First-principles data

formula & system & method & result \\
\hline
rocksalt TiC & -1% strain applied along the [111] axis & DFT-PBEsol & computed VBM–CBM gap 0.0 eV \\
CaO (calcium oxide) & biaxially strained by +2.4% in the (001) plane & rigid-ion Morse (force field) & strain energy E_s 13.03 meV atom⁻¹; average in-plane stress (tensile positive) 5.933 GPa \\